Simulation summary

orthorhombic IrSnAs (Pmn2₁, orthorhombic)
functional: DFT (LDA)
ρ_calc: 11.44 g cm⁻³
total DOS at the Fermi energy: 0.14 per eV per atom

rhombohedral AlRhO₃ (R3m, rhombohedral)
functional: DFT-r2SCAN
ρ_calc: 6.01 g cm⁻³
energy above the lowest-energy combination of other phases: 0 meV atom⁻¹
cohesion energy: 5.61 eV per atom

tetragonal Tc₃Si₂ (I4/mmm, tetragonal)
functional: DFT-r2SCAN
ρ_calc: 8.93 g cm⁻³
cohesion energy: 6.05 eV per atom
total DOS at the Fermi energy: 0.294 per eV per atom

monoclinic K₃AuC₁₄ (P2, monoclinic)
functional: DFT-PBEsol
ρ_calc: 2.31 g cm⁻³
total DOS at the Fermi energy: 0.22 per eV per atom